1. Ti5C3P2 [R-3m], neutral Ti vacancy (site 2 of 3), 40-atom cell: hybrid DFT (HSE06) electronic density of states near the Fermi level (within about 0.4 eV) 0.308 states/eV per atom
2. Ti3Ru2 [P4/mmm]: HSEsol electronic density of states near the Fermi level (within about 0.4 eV) 0.402 states/eV per atom
3. Mo2ReS5Te [Cm], 2D slab, 2 monolayers: r2SCAN+D3(BJ) calculated E$_{gap}$ 0.00 eV
4. Ba3Pd2Zn4 [C2/m], (110) surface, 8.3 Å film: r2SCAN+SOC E$_{vac}$ − E$_{F}$ 2.76 eV
5. ordered CsCuS$_{0.5}$Se$_{0.5}$ [Amm2], (010) facet, 10.7 Å thin film: HSE12s E$_{vac}$ − E$_{CBM}$ 1.11 eV
6. ordered PtS$_{0.5}$SeTe$_{0.5}$ [P2$_{1}$], 2D slab, N = 3 layers: rVV10 cleaving energy 0.53 J/m2
7. Au12Ag3Cu [P4/mmm]: DFT (r2SCAN) electronic density of states near the Fermi level (within about 0.4 eV) 0.277 states/eV per atom
8. BaLa$_{2}$O$_{2}$ [I4/mmm]: WC (remark: doubtful: it relaxed to a cell whose proportions differ from the given one's by over 8%) electronic density of states near the Fermi level (within about 0.2 eV) 1.236 states/eV per atom
9. Ga$_{2}$Al$_{2}$N$_{3}$P [R3m], (11$\bar{2}$0) facet, 6.5 Å thin film: HISS calculated lowest direct bandgap 2.417 eV
10. Hf$_{2}$Si [I4/mcm], Pb replacing Hf, 1 out of 16: PET-OMAD-S (machine-learned potential) ΔE$_{sub}$ 1.97 eV
11. La$_{4}$RhGa$_{3}$ [Pmm2], Sc replacing La (next to 7 Ga), 1 out of 16: DFT (PBEsol) electronic density of states near the Fermi level (within about 0.4 eV) 0.955 states/eV per atom
12. CsRbV2N4 [F-43m]: rMS-RPBEl mean atomic volume 18.4 Å³ per atom